DFT results

formula	case	method	remark	result
gaseous RhH2F	name: fluorodihydridorhodium	ωB97M-V//ωB97X-D3(BJ)	not checked against measurements; a species has a lower, rearranged form; a ground state's spin is unsure	ionization energy (adiabatic, cation rearranged) 9.30 eV
clean GaAs(110)	O atom (bonded to Mo, and to Ga of the surface; one of 2 alike) of intact adsorbed MoO2Cl2, coverage 0.74 × 10¹⁴ cm⁻²	r2SCAN ΔSCF on r2SCAN+rVV10 geometries	not checked against measurements	O 1s BE shift, initial-state part (reference: O bonded to Mo in gas-phase MoO2Cl2) 0.25 eV